At the DFT-PBEsol level, La4SiAs2Se (space group No. 10) shows a bulk modulus K of 69 GPa.

According to SevenNet-l3i5 (machine-learned potential), Sr3Lu4O9 (space group R32) has a bulk modulus K of 116 GPa.

According to DFT-PBEsol, Ru2Pt3 (space group R-3m) has a bulk modulus K of 305 GPa.

At the DFT-PBEsol level, yttrium scandium sulfide (Y4ScS4) (space group No. 87) shows a bulk modulus K of 89 GPa.

At the DFT-PBEsol level, intermetallic Ti4Ta4W3 (space group No. 12) shows a bulk modulus K of 194 GPa.

According to DFT-PBEsol, CrFe4Ir4 (space group I4/mmm) (remark: doubtful) has a bulk modulus K of 195 GPa.

At the DFT-PBEsol level, AcCN2F (space group No. 11) shows a bulk modulus K of 81 GPa.

At the DFT-HSE06 level, manganese iridium cobalt germanide (MnIrCoGe) (space group No. 216) shows a bulk modulus K of 182 GPa.

According to DFT-PBEsol, intermetallic Nb5Mo (space group No. 123) has a bulk modulus K of 196 GPa.

According to EAM (force field), intermetallic Pt3Au2Cu4 (space group No. 12) has a bulk modulus K of 185 GPa.

At the DFT-PBEsol level, EuHBr (space group No. 129) shows a bulk modulus K of 41 GPa.

According to PET-OMat-S (machine-learned potential), intermetallic Ta4WRu (space group No. 123) has a bulk modulus K of 222 GPa.

At the MACE-MPA-0 (machine-learned potential) level, intermetallic CrRh2 (space group No. 63) shows a bulk modulus K of 230 GPa.

At the PET-OMAD-S (machine-learned potential) level, Ba2AuSe (space group Cmcm) shows a bulk modulus K of 31 GPa.

According to DFT-PBEsol, intermetallic Nb3WMo2 (space group No. 65) has a bulk modulus K of 237 GPa.

At the DFT-PBEsol level, intermetallic Zr8Au (space group No. 139) shows a bulk modulus K of 105 GPa.

At the DFT-PBEsol level, ordered Mg0.4Zn0.6S0.8Se0.2 (space group No. 8) shows a bulk modulus K of 66 GPa.

According to SevenNet-l3i5 (machine-learned potential), yttrium lutetium oxide (Y6Lu2O) (space group No. 225) has a bulk modulus K of 48 GPa.

According to DFT-PBEsol, La6GeSe5 (space group C2/m) has a bulk modulus K of 73 GPa.

At the MACE-MPA-0 (machine-learned potential) level, lithium ruthenium oxide (LiRuO3) (space group No. 167) shows a bulk modulus K of 157 GPa.

At the DFT-r2SCAN level, ordered Zn0.25Hg0.75Se (space group No. 8) shows a bulk modulus K of 51 GPa.

According to DFT-r2SCAN, LaYO2Te (space group No. 107) has a bulk modulus K of 78 GPa.

According to PET-MAD-S 1.6 (machine-learned potential), Sc3Ru2Ga (space group P4/mmm) has a bulk modulus K of 113 GPa.

At the DFT-r2SCAN level, HfNi6Zn (space group P-6m2) shows a bulk modulus K of 190 GPa.